Calculated properties

DFT (r2SCAN) predicts that BaSrMgZnN [Pmm2] (SL with (m, n) = (2, 2)) has a mean nearest-neighbour (NN) distance of strontium for a coordination number of 2 of 2.727 Å.